Relaxed structures from a DFT study of an N vacancy near the interface of Al2SiO5 on GaN(0001)

They can include metastable forms and reference structures, such as a clean host or a free molecule. Learned potentials proposed many of the starting structures, and made any amorphous part.

A periodic cell (Al30Ga75H4N74O76Si15, charge -1), relaxed in r2SCAN:
274
Lattice="11.4785 0 0 -0.4415 11.47 0 0.5053 -0.5656 23.5528" pbc="T T T"
N 3.598 0.912 0.037
N 11.26 4.798 0.036
N 4.981 6.264 0.015
N 4.069 9.243 0.009
N 0.486 1.664 0.053
N 8.1 5.548 0.089
N 7.231 8.605 0.068
N 9.387 10.862 0.055
N 2.715 3.949 0.166
Ga 0.805 8.119 0.249
Ga 8.474 0.711 0.499
Ga 5.39 1.498 0.497
Ga 7.594 3.731 0.555
Ga 4.525 4.499 0.614
Ga 9.903 6.029 0.622
Ga 6.709 6.813 0.637
Ga 5.818 9.802 0.594
Ga 2.792 10.539 0.607
Ga 2.253 2.182 0.703
Ga 10.734 3.03 0.662
Ga 3.575 7.409 0.668
Ga 8.984 9.055 0.689
Ga -0.309 11.344 0.68
Ga 1.557 5.392 0.76
N 8.487 0.672 2.48
N 5.411 1.436 2.483
N 7.618 3.728 2.525
N 0.61 8.29 2.484
N 5.863 9.869 2.55
N 2.312 2.167 2.633
N 10.711 2.961 2.606
N 4.536 4.481 2.589
N 9.846 6.026 2.581
N 6.747 6.793 2.597
N 8.975 9.079 2.616
N 2.773 10.603 2.565
N -0.324 11.356 2.608
N 1.449 5.247 2.71
N 3.671 7.548 2.65
Ga 6.733 0.177 3.168
Ga 3.657 0.902 3.202
Ga 0.547 1.67 3.247
Ga 8.932 2.451 3.17
Ga 5.857 3.212 3.176
Ga 2.778 3.963 3.235
Ga 11.155 4.749 3.237
Ga 8.074 5.517 3.186
Ga 4.983 6.265 3.218
Ga 1.891 7.058 3.237
Ga 10.345 7.812 3.178
Ga 7.188 8.579 3.198
Ga 4.098 9.334 3.204
Ga 1.009 10.048 3.179
Ga 9.375 10.875 3.201
N 6.739 0.171 5.135
N 8.941 2.448 5.134
N 5.856 3.212 5.139
N 3.65 0.915 5.166
N 0.554 1.677 5.2
N 2.771 3.964 5.194
N 11.151 4.741 5.188
N 8.066 5.511 5.151
N 4.974 6.269 5.173
N 1.885 7.053 5.203
N 10.293 7.819 5.158
N 7.178 8.582 5.159
N 4.092 9.347 5.17
N 1.003 10.102 5.161
N 9.382 10.877 5.157
Ga 11.593 -0.113 5.814
Ga 8.503 0.674 5.787
Ga 5.409 1.438 5.783
Ga 2.327 2.187 5.82
Ga 10.703 2.959 5.791
Ga 7.62 3.724 5.769
Ga 4.535 4.49 5.792
Ga 1.449 5.258 5.79
Ga 9.837 6.034 5.771
Ga 6.734 6.79 5.777
Ga 3.66 7.555 5.796
Ga 0.572 8.331 5.821
Ga 8.951 9.083 5.778
Ga 5.851 9.856 5.791
Ga 2.762 10.603 5.814
N 8.51 0.676 7.743
N 5.395 1.45 7.734
N 10.708 2.963 7.746
N 7.615 3.722 7.728
N 4.519 4.498 7.745
N 1.449 5.263 7.748
N 9.843 6.032 7.723
N 6.721 6.791 7.731
N 8.944 9.085 7.743
N 5.842 9.861 7.75
N 11.578 -0.109 7.791
N 2.316 2.188 7.793
N 3.66 7.554 7.75
N 0.579 8.35 7.784
N 2.756 10.604 7.788
Ga 6.731 0.187 8.347
Ga 8.066 5.525 8.31
Ga 3.653 0.909 8.413
Ga 0.533 1.681 8.393
Ga 8.948 2.461 8.375
Ga 5.837 3.234 8.367
Ga 2.763 3.994 8.391
Ga 11.164 4.751 8.352
Ga 4.958 6.273 8.402
Ga 1.901 7.048 8.383
Ga 10.285 7.817 8.36
Ga 7.171 8.575 8.363
Ga 4.082 9.319 8.423
Ga 9.361 10.857 8.421
Ga 1 10.128 8.47
N 8.079 5.541 10.239
N 6.721 0.221 10.273
N 8.954 2.482 10.339
N 5.823 3.255 10.315
N 11.173 4.75 10.309
N 1.904 7.048 10.321
N 10.311 7.807 10.3
N 7.153 8.566 10.307
N 3.647 0.907 10.386
N 0.509 1.683 10.363
N 2.749 3.998 10.364
N 4.946 6.254 10.364
N 4.08 9.294 10.379
N 9.314 10.851 10.408
N 0.985 10.165 10.492
Ga 5.411 1.457 10.944
Ga 2.295 2.198 10.883
Ga 7.605 3.787 10.854
Ga 9.837 6.035 10.851
Ga 6.724 6.775 10.888
Ga 0.587 8.315 10.936
Ga 5.852 9.879 10.901
Ga 8.445 0.709 10.973
Ga 10.705 3 10.971
Ga 4.509 4.5 11.041
Ga 1.441 5.295 10.954
Ga 8.918 9.013 11.012
Ga 11.489 -0.073 11.053
Ga 3.646 7.519 11.11
Ga 2.823 10.583 11.114
H 9.034 8.653 12.491
O 6.005 10.357 12.61
O 2.232 2.099 12.746
O 7.566 3.837 12.701
O 9.788 5.676 12.702
O 6.841 6.421 12.679
O 0.942 8.172 12.748
O 8.342 1.098 12.844
O 5.453 1.816 12.803
O 11.076 0.375 12.906
O 11.096 3.158 12.88
O 4.169 4.162 12.912
O 1.188 5.452 12.857
O 3.566 7.088 12.891
O 3.32 10.436 12.879
Al 7.104 2.273 13.423
Al 0.612 1.779 13.504
Al 11.141 4.834 13.477
Al 8.183 5.442 13.501
Al 3.865 2.245 13.605
Al 2.15 6.661 13.786
Al 9.496 0.195 13.901
O 8.131 10.103 14.003
Si 6.444 10.092 14.101
Si 0.542 8.826 14.174
Al 6.352 7.058 14.286
Si 4.283 4.768 14.442
O 1.331 10.211 14.404
Si 2.872 10.798 14.369
O 10.486 8.907 14.479
O 3.448 0.897 14.637
O 8.126 7.062 14.621
O 5.93 8.662 14.627
O 5.564 5.607 14.84
O 8.703 4.497 14.887
Al 8.829 8.659 14.866
O 7.067 2.427 15.093
O 4.084 3.259 15.137
O 2.951 5.518 15.079
O 1.141 7.545 15.07
O 6.469 -0.272 15.17
O 0.764 1.72 15.176
O 11.165 5.244 15.249
O 9.697 0.761 15.486
O 3.545 10.278 15.831
Si 9.735 4.754 16.022
Al 11.552 6.747 16.42
O 8.607 9.307 16.416
Al 1.027 0.8 16.55
Si 6.627 2.454 16.591
Al 5.608 -0.358 16.666
O 5.264 1.527 16.842
Al 3.577 2.41 16.752
O 10.089 3.345 16.798
O 0.737 10.556 16.818
O 1.779 3.501 16.905
Al 2.78 5.044 16.944
Al 9.459 1.404 17.028
O 9.685 6.101 16.961
O 6.55 3.901 17.247
O 2.65 0.97 17.288
O 1.466 6.183 17.352
O 11.135 8.142 17.386
Al 2.639 10.642 17.372
O 7.728 1.611 17.527
Al 11.711 3.229 17.635
O 3.911 6.604 17.623
O 3.969 3.88 17.773
O 6.714 6.731 17.785
Si 8.13 9.727 17.847
O 6.513 10.154 17.788
O 11.303 1.387 17.854
Si 0.371 9.423 17.937
O 2.011 9.061 18.146
O 4.183 10.815 18.212
O 9.335 -0.254 18.271
Al 8.437 6.718 18.273
Al 2.429 7.336 18.353
Si 5.302 6.891 18.526
Al 5.512 4.093 18.635
O 8.436 8.448 18.799
O 11.317 4.093 19.068
O 4.94 8.308 19.228
Al 5.394 10.057 19.233
O 11.241 10.224 19.161
Al 10.748 0.177 19.253
O 8.846 5.29 19.291
Al 7.548 1.75 19.404
O 9.186 2.533 19.371
O 5.283 5.602 19.593
O 6.206 2.843 19.665
Si 9.802 4.071 19.651
O 2.082 6.873 19.914
O 7.031 0.124 20.005
O 10.715 0.922 20.904
O 5.31 10.022 21.103
O 11.462 5.976 21.228
O 2.907 9.083 21.236
O 1.738 -0.343 21.263
O 7.703 2.05 21.335
O 1.448 2.665 21.332
O 10.161 3.749 21.275
O 9.295 7.388 21.277
O 7.989 9.865 21.328
O 4.601 2.913 21.412
O 6.261 7.525 21.383
O 0.153 8.699 21.363
Si 6.268 3.031 21.511
O 6.744 4.57 21.504
Si 2.278 6.607 21.478
Si 6.712 10.812 21.491
Al 9.466 2.124 21.575
O 2.218 4.926 21.606
Al 5.594 5.89 21.563
Al 4.552 8.455 21.621
Al 0.882 1.053 21.741
Al 0.44 4.319 21.667
O 3.949 6.722 21.668
Al 7.848 8.161 21.726
Si 10.805 7.329 21.768
Si 1.488 9.597 21.75
Al 3.024 3.378 21.878
H 4.028 0.334 22.571
H 8.554 5.008 22.622
H 9.902 10.222 22.589
N 7.168 -0.346 23.264
N 6.333 2.696 23.409
N 9.498 1.93 23.458
N 10.821 7.259 23.538
N 1.516 9.549 23.523

A periodic cell (Al30Ga75H4N74O76Si15, charge -2, net moment 1 μB), relaxed in r2SCAN:
274
Lattice="11.4785 0 0 -0.4415 11.47 0 0.5053 -0.5656 23.5528" pbc="T T T"
N 7.279 8.546 0.049
N 3.595 0.944 0.054
N 0.466 1.634 0.093
N 2.642 4.009 0.099
N 8.047 5.563 0.089
N 4.823 6.4 0.093
N 10.432 7.823 0.085
N 9.4 10.838 0.073
Ga 8.488 0.709 0.491
Ga 5.4 1.5 0.478
Ga 7.563 3.733 0.558
Ga 4.436 4.571 0.636
Ga 9.894 6.011 0.634
Ga 5.936 9.857 0.56
Ga 2.815 10.558 0.619
Ga 2.242 2.213 0.706
Ga 10.682 2.968 0.682
Ga 1.355 5.426 0.707
Ga 6.641 6.82 0.673
Ga 3.498 7.749 0.724
Ga 1.039 8.05 0.727
Ga 9.017 9.024 0.712
Ga -0.293 11.313 0.714
N 8.5 0.666 2.476
N 5.425 1.429 2.47
N 7.614 3.724 2.525
N 5.889 9.865 2.532
N 2.312 2.17 2.629
N 10.702 2.95 2.62
N 4.518 4.487 2.594
N 9.845 6.011 2.586
N 6.743 6.784 2.613
N 8.979 9.065 2.632
N 2.789 10.601 2.579
N -0.315 11.339 2.637
N 1.445 5.231 2.703
N 3.684 7.558 2.71
N 0.609 8.284 2.655
Ga 6.744 0.173 3.168
Ga 3.668 0.908 3.198
Ga 8.922 2.443 3.183
Ga 5.847 3.21 3.167
Ga 2.763 3.962 3.247
Ga 8.071 5.505 3.197
Ga 4.98 6.265 3.239
Ga 10.322 7.79 3.23
Ga 7.189 8.574 3.214
Ga 4.123 9.347 3.235
Ga 1.034 10.067 3.241
Ga 9.378 10.866 3.218
Ga 0.547 1.665 3.255
Ga 11.158 4.735 3.253
Ga 1.92 7.017 3.31
N 6.742 0.165 5.136
N 8.937 2.441 5.142
N 5.853 3.209 5.133
N 3.653 0.914 5.164
N 0.554 1.672 5.205
N 2.77 3.958 5.206
N 11.148 4.735 5.202
N 8.066 5.505 5.158
N 4.978 6.26 5.194
N 10.285 7.807 5.192
N 7.178 8.576 5.171
N 4.102 9.35 5.193
N 1.011 10.102 5.202
N 9.382 10.868 5.171
N 1.893 7.036 5.253
Ga 11.591 -0.114 5.833
Ga 8.502 0.667 5.797
Ga 5.412 1.434 5.782
Ga 2.327 2.18 5.826
Ga 10.7 2.95 5.8
Ga 7.614 3.717 5.773
Ga 4.534 4.481 5.802
Ga 1.446 5.242 5.816
Ga 9.832 6.021 5.794
Ga 6.736 6.784 5.791
Ga 3.671 7.555 5.817
Ga 0.572 8.324 5.84
Ga 8.947 9.079 5.801
Ga 5.86 9.855 5.811
Ga 2.772 10.608 5.836
N 5.396 1.444 7.736
N 7.611 3.719 7.732
N 9.837 6.027 7.742
N 6.721 6.79 7.745
N 11.572 -0.113 7.805
N 8.507 0.671 7.754
N 2.312 2.182 7.797
N 10.704 2.957 7.755
N 4.517 4.494 7.754
N 1.443 5.257 7.769
N 3.661 7.555 7.768
N 0.574 8.345 7.8
N 8.94 9.082 7.761
N 5.844 9.857 7.768
N 2.759 10.604 7.804
Ga 8.06 5.518 8.318
Ga 6.729 0.183 8.359
Ga 3.653 0.91 8.416
Ga 0.53 1.676 8.401
Ga 8.942 2.456 8.379
Ga 5.835 3.227 8.368
Ga 2.76 3.984 8.393
Ga 11.157 4.743 8.36
Ga 4.957 6.27 8.404
Ga 1.901 7.047 8.39
Ga 10.281 7.814 8.371
Ga 7.17 8.572 8.38
Ga 4.083 9.32 8.438
Ga 9.357 10.852 8.436
Ga 0.999 10.125 8.477
N 8.07 5.535 10.25
N 6.718 0.215 10.29
N 8.947 2.478 10.347
N 5.82 3.247 10.317
N 11.165 4.745 10.318
N 1.903 7.048 10.33
N 10.307 7.802 10.314
N 7.153 8.563 10.328
N 3.647 0.911 10.389
N 0.503 1.676 10.375
N 2.741 3.992 10.365
N 4.941 6.253 10.366
N 4.079 9.296 10.399
N 9.308 10.844 10.425
N 0.984 10.161 10.501
Ga 9.828 6.029 10.848
Ga 5.408 1.455 10.948
Ga 2.289 2.193 10.879
Ga 7.597 3.779 10.855
Ga 1.435 5.291 10.939
Ga 6.716 6.772 10.886
Ga 0.584 8.315 10.933
Ga 5.851 9.877 10.915
Ga 8.444 0.706 10.979
Ga 10.697 2.993 10.967
Ga 4.504 4.496 11.015
Ga 8.919 9.007 11.027
Ga 11.486 -0.082 11.058
Ga 3.645 7.519 11.108
Ga 2.816 10.592 11.105
H 9.036 8.646 12.51
O 5.988 10.339 12.636
O 7.55 3.832 12.709
O 9.769 5.67 12.704
O 6.822 6.418 12.681
O 5.451 1.809 12.819
O 2.228 2.093 12.752
O 1.169 5.47 12.842
O 0.932 8.188 12.758
O 11.062 0.368 12.918
O 8.332 1.092 12.859
O 11.085 3.157 12.886
O 4.17 4.16 12.884
O 3.563 7.109 12.899
O 3.313 10.539 12.881
Al 7.1 2.27 13.433
Al 0.599 1.776 13.489
Al 11.133 4.836 13.452
Al 8.163 5.437 13.49
Al 3.861 2.263 13.582
Al 2.125 6.685 13.757
Al 9.492 0.193 13.901
O 8.127 10.099 14.022
Si 6.442 10.08 14.119
Si 0.536 8.852 14.178
Al 6.343 7.059 14.282
Si 4.269 4.786 14.401
O 1.322 10.242 14.405
Si 2.851 10.854 14.366
O 10.486 8.913 14.529
O 8.119 7.059 14.61
O 3.44 0.955 14.694
O 5.923 8.657 14.659
O 5.538 5.621 14.836
O 8.64 4.505 14.9
Al 8.817 8.651 14.866
O 2.907 5.491 15.011
O 7.091 2.392 15.112
O 4.095 3.278 15.109
O 1.144 7.573 15.07
O 6.487 -0.288 15.203
O 0.737 1.698 15.158
O 11.124 5.258 15.219
O 9.689 0.734 15.498
O 3.53 10.303 15.809
Si 9.705 4.757 16
Al 11.519 6.754 16.378
O 8.524 9.222 16.439
Al 0.978 0.823 16.557
Si 6.636 2.445 16.604
Al 5.583 -0.339 16.66
Al 3.579 2.347 16.651
O 5.267 1.509 16.83
O 10.055 3.358 16.791
O 1.695 3.488 16.831
Al 2.731 4.978 16.844
O 0.663 10.577 16.814
O 9.667 6.108 16.94
Al 9.439 1.361 17.039
O 6.501 3.894 17.242
O 1.461 6.172 17.244
O 2.617 0.968 17.277
Al 2.595 10.664 17.328
O 3.925 6.545 17.397
O 11.121 8.13 17.39
O 7.735 1.635 17.574
Al 11.666 3.252 17.62
O 3.894 3.807 17.709
O 6.713 6.745 17.716
O 11.272 1.409 17.875
Si 0.344 9.425 17.926
Si 8.123 9.706 17.875
O 6.509 10.165 17.87
O 2.002 9.077 18.046
Al 2.498 7.374 18.082
O 9.375 -0.292 18.213
Al 8.42 6.732 18.217
O 4.146 10.791 18.178
Si 5.263 6.792 18.386
Al 5.414 4.024 18.605
O 8.432 8.428 18.838
O 11.319 4.208 19.018
O 4.789 8.185 19.084
Al 5.27 9.858 19.118
O 11.238 10.204 19.178
Al 10.732 0.16 19.27
O 8.823 5.345 19.29
O 9.221 2.608 19.378
Al 7.575 1.871 19.466
O 5.162 5.56 19.459
O 6.117 2.81 19.649
Si 9.81 4.142 19.616
O 2.102 6.939 19.648
O 7.494 0.268 20.183
O 10.668 0.935 20.907
O 5.451 10.024 20.898
Si 2.306 6.237 21.006
O 2.397 4.633 21.084
O 1.71 -0.342 21.249
O 10.223 3.877 21.233
O 2.961 9.169 21.229
O 7.726 2.377 21.351
O 1.399 2.56 21.373
O 9.492 7.216 21.351
O 6.223 7.496 21.365
O 0.3 8.653 21.38
O 8.07 9.688 21.353
Si 6.874 10.748 21.444
O 4.585 2.493 21.456
O 6.392 4.582 21.516
O 0.611 6.116 21.502
Al 9.464 2.213 21.574
Si 6.171 2.997 21.572
O 3.748 6.743 21.62
Al 4.565 8.545 21.63
Al 0.511 4.184 21.687
Al 5.424 5.961 21.717
Al 7.928 7.992 21.71
Al 0.804 0.981 21.803
Al 3.058 3.163 21.825
Si 1.553 9.641 21.805
Si 10.984 7.357 21.922
H 4.041 0.378 22.587
H 8.534 5.03 22.621
H 9.902 10.188 22.608
N 7.231 -0.33 23.202
N 9.463 1.927 23.441
N 6.277 2.742 23.449
N 11.639 4.114 23.534
N 4.726 8.87 23.481
N 1.538 9.575 23.545

A periodic cell (Al30Ga75H4N74O76Si15, charge -2, net moment 1 μB), relaxed in r2SCAN:
274
Lattice="11.4785 0 0 -0.4415 11.47 0 0.5053 -0.5656 23.5528" pbc="T T T"
N 3.588 0.924 0.043
N 4.933 6.309 0.03
N 0.479 1.633 0.067
N 8.077 5.544 0.095
N 7.252 8.599 0.081
N 9.394 10.841 0.069
N 2.672 3.98 0.166
Ga 0.973 7.95 0.176
Ga 8.473 0.683 0.509
Ga 5.383 1.501 0.491
Ga 7.575 3.73 0.568
Ga 4.487 4.529 0.61
Ga 9.901 6.015 0.609
Ga 6.688 6.818 0.642
Ga 5.857 9.827 0.593
Ga 2.787 10.532 0.602
Ga 2.242 2.193 0.702
Ga 10.709 2.982 0.67
Ga 3.557 7.537 0.68
Ga 9.026 9.018 0.691
Ga -0.287 11.295 0.683
Ga 1.422 5.379 0.754
N 8.488 0.656 2.493
N 5.411 1.431 2.484
N 7.612 3.719 2.537
N 2.309 2.161 2.635
N 10.705 2.945 2.618
N 4.528 4.478 2.59
N 9.844 6.01 2.581
N 6.745 6.785 2.604
N 0.6 8.284 2.577
N 8.978 9.063 2.624
N 5.868 9.865 2.558
N 2.774 10.595 2.569
N -0.32 11.342 2.618
N 1.439 5.227 2.722
N 3.678 7.546 2.675
Ga 6.731 0.171 3.173
Ga 3.655 0.894 3.196
Ga 0.546 1.656 3.247
Ga 8.926 2.438 3.174
Ga 5.848 3.208 3.175
Ga 2.77 3.957 3.234
Ga 11.147 4.736 3.246
Ga 8.075 5.511 3.186
Ga 4.981 6.261 3.22
Ga 1.886 7.049 3.236
Ga 10.349 7.796 3.193
Ga 7.191 8.572 3.198
Ga 4.1 9.333 3.212
Ga 1.012 10.032 3.194
Ga 9.381 10.858 3.204
N 6.737 0.166 5.145
N 8.937 2.44 5.143
N 5.853 3.206 5.143
N 3.649 0.909 5.169
N 0.552 1.669 5.207
N 2.77 3.955 5.202
N 11.145 4.732 5.201
N 8.064 5.504 5.157
N 4.976 6.26 5.182
N 1.889 7.038 5.22
N 10.282 7.806 5.184
N 7.176 8.576 5.166
N 4.091 9.344 5.183
N 1.004 10.102 5.187
N 9.381 10.868 5.167
Ga 11.592 -0.12 5.821
Ga 8.502 0.665 5.789
Ga 5.406 1.432 5.784
Ga 2.325 2.179 5.82
Ga 10.7 2.95 5.794
Ga 7.616 3.717 5.769
Ga 4.532 4.483 5.794
Ga 1.447 5.25 5.791
Ga 9.832 6.025 5.781
Ga 6.733 6.784 5.778
Ga 3.659 7.548 5.796
Ga 0.571 8.322 5.814
Ga 8.948 9.076 5.786
Ga 5.851 9.85 5.795
Ga 2.761 10.6 5.822
N 5.392 1.445 7.74
N 7.613 3.717 7.733
N 9.84 6.026 7.736
N 6.72 6.787 7.737
N 11.573 -0.113 7.804
N 8.508 0.671 7.75
N 2.313 2.182 7.799
N 10.706 2.956 7.755
N 4.517 4.494 7.751
N 1.446 5.256 7.756
N 3.66 7.55 7.756
N 0.576 8.345 7.79
N 8.941 9.083 7.755
N 5.842 9.857 7.758
N 2.755 10.601 7.8
Ga 6.729 0.183 8.35
Ga 8.062 5.521 8.312
Ga 3.65 0.905 8.416
Ga 0.53 1.675 8.399
Ga 8.945 2.456 8.378
Ga 5.835 3.23 8.367
Ga 2.761 3.988 8.39
Ga 11.162 4.745 8.354
Ga 4.957 6.269 8.401
Ga 1.9 7.044 8.38
Ga 10.284 7.814 8.362
Ga 7.17 8.57 8.367
Ga 4.081 9.315 8.424
Ga 9.358 10.853 8.43
Ga 0.997 10.123 8.472
N 8.076 5.54 10.244
N 6.719 0.22 10.278
N 8.951 2.479 10.346
N 5.822 3.252 10.316
N 11.171 4.747 10.314
N 1.904 7.046 10.322
N 10.308 7.807 10.307
N 7.151 8.563 10.312
N 3.643 0.905 10.392
N 0.505 1.679 10.372
N 2.748 3.995 10.365
N 4.945 6.251 10.366
N 4.078 9.292 10.383
N 9.31 10.849 10.421
N 0.982 10.164 10.502
Ga 9.835 6.033 10.848
Ga 5.407 1.456 10.942
Ga 2.292 2.196 10.884
Ga 7.603 3.785 10.852
Ga 6.721 6.774 10.89
Ga 0.586 8.312 10.936
Ga 5.849 9.877 10.901
Ga 8.442 0.706 10.984
Ga 10.702 2.998 10.974
Ga 4.507 4.498 11.037
Ga 1.44 5.293 10.95
Ga 8.914 9.01 11.02
Ga 11.485 -0.075 11.065
Ga 3.645 7.518 11.108
Ga 2.821 10.581 11.116
H 9.018 8.648 12.499
O 6.014 10.351 12.611
O 2.227 2.11 12.749
O 7.564 3.843 12.7
O 9.787 5.681 12.701
O 6.84 6.427 12.684
O 5.448 1.819 12.8
O 0.946 8.167 12.75
O 11.067 0.384 12.92
O 8.338 1.105 12.855
O 11.092 3.163 12.885
O 4.172 4.168 12.907
O 1.19 5.454 12.854
O 3.567 7.094 12.892
O 3.329 10.438 12.88
Al 7.096 2.281 13.419
Al 0.609 1.785 13.507
Al 11.142 4.841 13.472
Al 8.183 5.447 13.499
Al 3.862 2.252 13.604
Al 2.146 6.669 13.781
Al 9.491 0.217 13.93
O 8.134 10.118 14.013
Si 6.447 10.098 14.104
Si 0.544 8.83 14.172
Al 6.355 7.063 14.293
Si 4.279 4.776 14.437
O 1.33 10.218 14.391
Si 2.873 10.803 14.366
O 10.488 8.911 14.47
O 3.443 0.902 14.63
O 8.13 7.071 14.621
O 5.936 8.668 14.636
O 5.559 5.614 14.84
O 8.698 4.507 14.888
Al 8.832 8.668 14.866
O 7.042 2.445 15.084
O 4.074 3.268 15.132
O 2.947 5.525 15.069
O 1.143 7.554 15.071
O 6.462 -0.262 15.164
O 0.762 1.717 15.178
O 11.167 5.255 15.238
O 9.68 0.788 15.516
O 3.543 10.283 15.826
Si 9.74 4.762 16.015
Al 11.551 6.752 16.421
O 8.621 9.32 16.415
Al 1.012 0.791 16.552
Si 6.605 2.454 16.583
Al 5.611 -0.342 16.666
Al 3.554 2.418 16.748
O 5.236 1.535 16.825
O 10.103 3.354 16.779
O 0.732 10.55 16.805
O 1.785 3.505 16.888
Al 2.786 5.053 16.939
O 9.694 6.11 16.952
Al 9.441 1.431 17.071
O 6.544 3.9 17.242
O 2.638 0.97 17.284
O 1.47 6.188 17.34
O 11.138 8.145 17.387
Al 2.64 10.648 17.368
O 7.682 1.583 17.509
Al 0.24 3.226 17.623
O 3.913 6.602 17.596
O 6.725 6.741 17.745
O 3.965 3.883 17.768
Si 8.136 9.734 17.846
O 6.518 10.162 17.78
O 11.31 1.39 17.857
Si 0.373 9.427 17.938
O 2.015 9.069 18.136
O 4.187 10.825 18.205
O 9.334 -0.247 18.275
Al 8.439 6.717 18.267
Al 2.439 7.344 18.339
Si 5.313 6.89 18.493
Al 5.508 4.094 18.63
O 8.438 8.449 18.79
O 11.317 4.088 19.052
O 9.184 2.52 19.24
O 4.944 8.308 19.179
Al 5.395 10.049 19.218
O 11.239 10.234 19.152
Al 10.742 0.184 19.262
O 8.836 5.271 19.264
Al 7.543 1.763 19.399
Si 9.791 4.043 19.613
O 5.303 5.61 19.559
O 6.189 2.844 19.662
O 2.06 6.881 19.887
O 7.059 0.14 20.011
O 10.69 0.916 20.915
O 5.325 10.021 21.068
O 10.133 3.703 21.229
O 11.426 5.933 21.209
O 2.922 9.103 21.222
O 1.71 -0.371 21.264
O 7.721 2.104 21.309
O 1.438 2.626 21.328
O 9.306 7.384 21.283
O 0.162 8.671 21.345
O 7.998 9.857 21.329
O 4.588 2.866 21.421
Si 2.29 6.572 21.441
O 6.273 7.535 21.377
Si 6.25 3.034 21.516
O 6.701 4.578 21.509
O 2.218 4.885 21.504
Si 6.724 10.807 21.483
Al 9.461 2.104 21.636
Al 0.424 4.285 21.634
Al 5.584 5.915 21.573
O 3.961 6.727 21.596
Al 4.555 8.47 21.625
Al 7.863 8.156 21.74
Al 0.871 1.024 21.758
Si 10.822 7.302 21.774
Si 1.491 9.568 21.758
Al 3.009 3.358 21.871
H 4.018 0.34 22.577
H 8.533 5.005 22.627
H 9.909 10.198 22.602
N 7.178 -0.326 23.249
N 6.313 2.71 23.41
N 9.468 1.905 23.49
N 11.685 4.148 23.548
N 10.863 7.229 23.538
N 4.638 8.753 23.539
N 1.529 9.508 23.52
